Computed values

Within DFT (LDA), ZrAgAl₂ (P4/mmm) is found to have a V/N of 16.8 A^3/atom. BaSrZn₂In₂ (P-3m1) was studied in DFT-HSE06, where its V/N equals 29.4 A^3/atom.